First-principles data

Task: estimate the r²SCAN on HSE06 geometries result for a Ge(Si)-O(N) pair in beta-silicon nitride (charge 0, spin 1/2, on the N site with 3 Si at a mean 1.73 Å, about Cs symmetry, nucleus: N with 3 Si at 1.75 to 1.76 Å, 2.55 Å from the atom with the most spin) (remark: this charge is never the stable one).
Answer: C_Q(¹⁴N) -1.89 MHz and spin density integrated over the atom's Voronoi cell 0.070 electrons

Task: estimate the HSE06 on r²SCAN geometries result for an O atom (bonded to 3 In and 1 Ga; 2.65 Å from the defect) at an O vacancy holding one H (charge -1; as H on metal; the missing O was bonded to 3 In and 1 Ga; nearest metals Ga at 1.7 Å, In at 1.8 Å, In at 2.5 Å, Ga at 3.6 Å and Ga at 3.7 Å) in amorphous In-Ga oxide (In:Ga = 1:1) (remark: such values missed their lab check; a learned potential made the glass; metals trap two of the electrons, and in HSE06 such forms are almost never as stable as charge +1).
Answer: oxygen-17 quadrupolar coupling C_Q -2.06 MHz

Q: What does harmonic transition-state theory on optB88-vdW//rev-vdW-DF2 give for the reaction iPr-dad* → CH3CH(CH3)NCHCHNC(CH3)CH3* + H* on Al/Ni-terminated NiAl(110) (iPr-dad: 1,4-diisopropyl-1,4-diazabutadiene) (remark: the same calculation in rev-vdW-DF2 missed its lab check on barriers)?
A: The decadic logarithm of the forward rate coefficient in s⁻¹ at 200 °C is 5.7, the decadic logarithm of the forward rate coefficient in s⁻¹ at 300 °C is 6.9, the decadic logarithm of the forward rate coefficient in s⁻¹ at 400 °C is 7.8, the log10(k_rev/s⁻¹) at 300 °C, per site at unit coverages is 8.0 and the log10 of the reactive sticking coefficient at 300 °C is 0.0.

Q: What does HSE06 on r²SCAN+rVV10 geometries give for (Ca, Mo)-codoped t-ZrO₂ (P42/nmc) with dopants on 3.12% and 3.12% of cation sites, respectively (cell and ions relaxed to zero stress, single Zr₃₀CaMoO₆₄ SQS cell) (remark: the same calculation in r2SCAN+rVV10 missed its lab check)?
A: The energy relative to the polar orthorhombic Pca2_1 phase is 4.3 meV per formula unit.

Task: estimate the r²SCAN+rVV10 on rev-vdW-DF2 geometries result for an ordered monolayer of the amine C18H39N (R-NH2 → RNH2*, R = octadecyl) on clean Cu₂O(111) surface (molecular coverage 3.23 nm⁻², 1 per periodic cell) (remark: this kind of calculation missed its lab check; such changes were mostly too negative; a non-stoichiometric surface may be more stable; includes a rearrangement of the surface).
Answer: coating-induced vacuum level shift without band bending -2.50 eV

Q: What does r²SCAN+rVV10 give for Ir(111), with a quarter layer of O in fcc hollows (2×2), after adsorbing 15.7 Cl per nm² (1.02 nm² cell) (remark: a rebuilt layer, which a real surface needn't reach)?
A: The mean Bader charge per added chlorine atom bonded to 1 Ir is -0.34 e and the mean length of the Cl-Ir bonds formed by added Cl with Ir coordination number 1 is 2.270 Å.

Q: What does PBE0-D3(BJ)//ωB97X-D3(BJ) give for electron-impact ion-pair formation from gas-phase W(CO)₅(OH₂) producing W(CO)₄(OH₂)⁻ and CO⁺ (remark: not checked against measurements)?
A: The reaction threshold energy from thermochemistry at 0 K is 14.39 eV.

Task: estimate the r2SCAN result for In-doped Si₃Ge (P-4m2, 2.08% of Ge sites substituted, 2.5×10²⁰ cm⁻³) (ordered alloy, neutral dopants in a periodic supercell, undoped r2SCAN lattice parameters, without SOC) (remark: not checked against measurements).
Answer: rigid-band Fermi energy measured downward from the valence band edge of the dopant-free host at matched hole density 0.147 eV and rigid-band density of states at the Fermi level of the undoped host at the same hole concentration 2.9e+21 per eV per cm³

Q: What does B2GP-PLYP-D3(BJ)//ωB97X-D3(BJ) give for the gas-phase dissociative electron attachment e⁻ + Ti(OtBu)2 → Ti(OtBu) + OtBu⁻ (remark: not checked against measurements; a ground state's spin is unsure; spin-contaminated)?
A: The reaction threshold energy from thermochemistry at 0 K is 3.46 eV.

Task: estimate the DD-PBE0 on HSE06 geometries result for a Sn(Hf)-Hᵢ pair in monoclinic hafnium oxide in P2₁/c, no. 14 (defect charge 0, electron spin 1/2, point symmetry ~C1) (remark: this charge is never the stable one).
Answer: total spin population on the H atoms 0.00 electrons, total spin population on the Hf atoms 0.07 electrons, total spin population on the O atoms 0.52 electrons and total spin population on the Sn atoms 0.41 electrons

Q: What does r²SCAN+rVV10 give for perovskite SrTiO3 with 1 Zr for Ti in 4 formula units ((001) film clamped to the lattice of SrMoO3, space group P1) (remark: not checked against measurements; for one orientation of the dopants)?
A: The oxygen character of the valence-band-edge states is 0.97, the fraction of Ti character at the bottom of the conduction band is 0.90 and the fraction of O character at the bottom of the conduction band is 0.08.

Task: estimate the r²SCAN+rVV10 result for the reaction O-H* + BuCN → O-(BuCN·H)* (BuCN = pentanenitrile) on methylated amorphous SiO2 (a model of SiOCH), with 2.8 Si-CH3 and 1.4 OH per nm² (1.45 nm² cell) (remark: this method missed its lab check on barriers; one patch of a glass that a learned potential made; the slab may have a lower form).
Answer: activation energy E_a referenced to the adsorbed state 2.13 eV and TS energy relative to separated reactants 1.23 eV

Task: estimate the r²SCAN ΔSCF result for an O atom (of a hydroxyl; neighbours In at 2.07 Å (which has 6 O), In at 2.26 Å (6 O); H at 0.984 Å; 0.98 Å from the defect) at interstitial H (charge +1; as a hydroxyl; nearest metals Ga at 2.4 Å, In at 2.6 Å, In at 2.9 Å, In at 3.1 Å and In at 3.3 Å) in In-Ga-Zn oxide (amorphous, 10:1:1 metal atomic ratio) (remark: a learned potential made the glass; includes a lasting rearrangement of the glass; without the cell's charged background, about 0.2 eV higher per unit of positive charge).
Answer: O 1s BE shift vs. mean O BE of the defect-free film 1.20 eV

Task: estimate the RPBE result for C₂H₄ on the bare CoSi₂(111) surface, terminated by a complete Si-Co-Si trilayer (non-dissociative adsorption, θ = 0.91 nm⁻²) (remark: distant slab atoms move, so it may depend on the cell's size).
Answer: shortest interfacial C-Si bond, adsorbate C to substrate Si 1.97 Å

Task: estimate the r2SCAN result for an O atom (bonded to 1 In, 1 Ga and 2 Zn; 3.67 Å from the defect) at an O vacancy (charge 0; the missing O was bonded to 1 In and 2 Zn; nearest metals Zn at 1.7 Å, Zn at 1.7 Å, In at 2.5 Å, Ga at 3.6 Å and Zn at 3.6 Å) in a-InGaZnO₄ obtained at a quenching rate of 270 K ps⁻¹ (remark: not checked against measurements; a learned potential made the glass; with the core hole its sign may differ).
Answer: initial-state O 1s core-level binding energy shift relative to the O average in the defect-free film -0.01 eV and initial-state oxygen 1s core-electron binding energy minus that of the same atom without the defect -0.10 eV

Q: What does RPBE//rev-vdW-DF2 give for the surface reaction N₂H₄* + O* ⟶ NH₂NH* + OH* on the Mo(110) slab (remark: the barrier may be too low, as DFT didn't follow the whole path)?
A: The activation barrier with respect to the separately adsorbed reactants is 0.72 eV.

Q: What does RPBE//rev-vdW-DF2 give for Ni(111) with adsorbed HN(CH₃)₂ (remark: the same calculation in rev-vdW-DF2 missed its lab check)?
A: The E_ads (negative if bound) is -0.29 eV and the formation energy relative to CH₄(g), NH₃(g) and H₂(g) is 1.90 eV.

Q: What does HSE06 ΔSCF on HSE06+D3(BJ) geometries give for an O atom (bonded to 1 S at 1.53 Å and 1 Al at 1.87 Å with an angle of 149°; 0.0 Å from the defect's centre; 0.2 Å into the amorphous Al2O3 from the interface) at an O dangling bond (backed by one Al) (charge +1; 0.2 Å into the amorphous Al2O3 from the interface) in a stack of amorphous Al2O3 on monolayer MoS2 (remark: atoms' shifts narrowly missed their lab check; one small model of the interface; atoms move off their sites)?
A: The oxygen 1s binding energy minus its average over the interior of the amorphous Al₂O₃ lacking the defect is 1.64 eV.

Task: estimate the r2SCAN result for migration of the N interstitial in cubic rhodium aluminide in Pm3̄m, no. 221 (remark: not checked against measurements).
Answer: migration energy for three-dimensional diffusion excluding zero-point energy 0.17 eV and zero-point-corrected energy barrier to three-dimensional migration 0.16 eV

Q: What does transition-state theory with Eckart tunneling on ωB97M-V//ωB97X-D3(BJ) give for the gas-phase reaction Si(CH3)3(NHSi(CH3)3) + cyclo[CH2SiH2CH2SiH2] → Si(CH3)3(CH2SiH2CH2SiH2NHSi(CH3)3) (second reactant: a molecular model of a carbosilane ring of two Si; surface modeled: a low-k organosilicate) (remark: not checked against measurements)?
A: The log10 of the bimolecular rate constant in cm³/(molecule·s) at 100 °C (high-pressure limit) is -39.8, the log10 of the bimolecular rate constant in cm³/(molecule·s) at 200 °C (high-pressure limit) is -35.0, the log10 of the bimolecular rate constant in cm³/(molecule·s) at 300 °C (high-pressure limit) is -31.8 and the log10 of the bimolecular rate constant in cm³/(molecule·s) at 400 °C (high-pressure limit) is -29.6.

Q: What does B2GP-PLYP-D3(BJ)//ωB97X-D3(BJ) give for the gas-phase electron-impact dissociative ionization SiI + e⁻ → Si⁺ + I + 2e⁻ (remark: not checked against measurements)?
A: The reaction threshold energy from thermochemistry at 0 K is 11.02 eV.

Task: estimate the LDA result for wurtzite Al₀.₆₇Sc₀.₃₃N with 2.08% Be on the cation sublattice and 2.08% O on the anion sublattice (cell and ions relaxed to zero stress, single Al₃₁Sc₁₆BeN₄₇O SQS cell).
Answer: ε_11^S (static, ⊥ c) 9.81 and static dielectric constant along c at fixed strain 14.03

Task: estimate the rev-vdW-DF2//r²SCAN+rVV10 result for butanal adsorbed on Si0.5Ge0.5(100)-(2×1), with one H on each dimer atom (coverage 0.82 per nm², reacted: C4H9O (with H from the surface, on Si)) (remark: not checked against measurements; one random arrangement of the alloy; other products may be lower).
Answer: adsorption energy of the reacted state relative to the gas-phase molecule (negative if exothermic) -1.83 eV

Q: What does r²SCAN+rVV10 give for the reaction SiH2Cl2(g) + H* → SiH2Cl* + HCl(g) (exchange with a surface group; the two bonds swap partners) at a surface Si atom at a step's edge on bilayer-stepped 4H-SiC(0001̄):H surface (slab model with a 2.62 nm² lateral cell)?
A: The length of the newly formed Si-Si bond in the product is 2.39 Å.

Q: What does HSE06-D3(BJ)//r²SCAN+rVV10 give for the reaction CaCl* + F* + HCl(g) → CaCl2* + HF(g) at a top Ca atom (originally bonded to 7 F) on CaF2(111) (1.52 nm² cell) (remark: not checked against measurements)?
A: The reaction energy of the ligand's uptake is -0.24 eV.

Task: estimate the PBEsol result for the band of the bend of GeH bonded to Ge and two Si (2 modes per cell) at the reacting site before the step Cl* + H* → HCl(g) (at two bonded surface atoms (Ge-Cl and Ge-H)) on Si(110) covered with hydrogen except at the reacting site (computational cell 1.3 nm² in area) (remark: not checked against measurements; rough, from few k-points).
Answer: IR intensity per cell summed over both in-plane directions 480 km/mol

Q: What does HSE06+D3(BJ) give for a dangling O bond (O bonded to only one Si) near the amorphous SiO₂/single-layer MoS₂ interface (depth in a-SiO₂ = 1.5 Å, relative to interface 1) (remark: one site in one model)?
A: The spin-only total magnetic moment of the supercell, charge state -1 is 0.00 μB, the distance from the O atom to its nearest bonded neighbor, H, in the -1 charge state is 1.381 Å and the partial charge of the oxygen atom from intrinsic atomic orbitals, charge state -1 is -0.98 e.

Task: estimate the r2SCAN result for substoichiometric antipolar Pbca HfO₂ missing 1.56% of its oxygen atoms, with the vacancies uncompensated (in its most stable orientation for a coherent match to the (111) plane of the polar polymorph under +2% biaxial strain, Hf₃₂O₆₃ supercell) (remark: not checked against measurements).
Answer: energy relative to the polar orthorhombic Pca2_1 film -4.8 meV per formula unit

Task: estimate the LAK on r²SCAN geometries result for an In atom (bonded to 6 O at 2.03 to 2.38 Å) in In-Ga-Zn oxide (amorphous, 3:2:1 metal atomic ratio) (defect-free, melt-quenched sample 2) (remark: such values missed their lab check, which had only other elements; a learned potential made the glass; the sign means little, as η is near 1).
Answer: ¹¹⁵In quadrupolar coupling constant C_Q -278 MHz

Task: estimate the ωB97M(2)//PBE0-D3(BJ) result for the gas-phase reaction [AlMe2I]2 → 2 AlMe2I.
Answer: dissociation enthalpy (T = 298 K) 109.6 kJ mol⁻¹

Q: What does CCSD(T)//ωB97X-D3(BJ) give for the dissociative (e,2e) ionization of gas-phase CF₃CH₂CH₃ to C₂H₅⁺ and neutral CF₃ (parent molecule: 1,1,1-trifluoropropane)?
A: The reaction threshold energy from thermochemistry at 0 K is 12.44 eV.

Q: What does HSE06 on r²SCAN geometries give for a Zn atom (bonded to 4 O; 2.64 Å from the defect) at interstitial H (charge +1; as a hydroxyl; nearest metals Ga at 2.5 Å, Ga at 2.5 Å, Zn at 2.6 Å, Zn at 2.9 Å and Ga at 3.1 Å) in amorphous Ga-Zn-O with Ga:Zn = 5:1 (remark: such values missed their lab check; a learned potential made the glass)?
A: The ⁶⁷Zn NQCC (C_Q) is -17.9 MHz.